compound, space group, system, functional, remark, result
In4Co4BiSb3, No. 215, -, r2SCAN-L, -, calculated band gap E_g 0.0 eV
CoNi2Ga, P4/mmm, "-3% uniaxial strain along [001], other dimensions held", DFT (r2SCAN), without LO-TO splitting, top zone-centre optical mode 298 cm-1
Ga3AlN2As2, No. 160, -, MS-B86bl, -, density of states N(E) averaged over approximately E_F ± 0.2 eV 0.119 states/eV per atom
CaBi2ZrO6, No. 148, -, DFT (PBEsol), -, Debye temperature derived from elastic moduli 349.7 K
LiZnPO4, No. 82, -, EV93, -, "orientationally averaged electronic relative permittivity ε_r,∞ 2.595; polarization-averaged long-wavelength refractive index 1.611; birefringence Δn (n_e − n_o) 0.018"
ReAlGe, P4/nmm, -, DFT (LDA), doubtful: it includes the strain energy of another functional's geometry, ΔE_f -0.2 eV per atom
Sc6Al2CN, No. 225, -, MS1, -, cell volume per atom 18 A^3/atom
ZnCdN12, No. 1, -, DFT (r2SCAN), -, calculated band gap E_g 3.4 eV
Pb2AlTaO6, No. 225, at 6 GPa, mBJ, -, calculated E_g (direct) 3.799 eV
SnWO5, No. 38, -, rMS-RPBEl, -, ΔE_f -1.6 eV per atom
CaSc2Au3, No. 123, -, rev-vdW-DF2, -, density of states N(E) averaged over approximately E_F ± 0.2 eV 0.695 states/eV per atom
Li3F2Cl, No. 164, -, DFT (PBEsol), -, "lowest optical-branch frequency at the BZ center (negative for an imaginary mode) 109.1 cm-1; orientationally averaged electronic relative permittivity ε_r,∞ 2.550; polarization-averaged long-wavelength refractive index 1.597; birefringence Δn (n_e − n_o) -0.056"
Nb4N5, No. 87, +0.75% uniaxial strain along [100], DFT (PBEsol), -, "density of states N(E) averaged over approximately E_F ± 0.2 eV 0.213 states/eV per atom; elastic strain energy 0.992 meV/atom; uniaxial stress (+ tensile, − compressive) 3.713 GPa"
TaPd5, No. 65, +1.6% biaxial strain in the (010) plane, hybrid DFT (HSE06), -, calculated band gap E_g 0.0 eV
Ti2V2NiZn, No. 119, -, BEEF-vdW, -, density of states N(E) averaged over approximately E_F ± 0.4 eV 1.222 states/eV per atom
VSn2Se4Te2, No. 12, on the lattice of VPt2Se4Te2, hybrid DFT (HSE06), -, net magnetic moment μ 0.2 μB per atom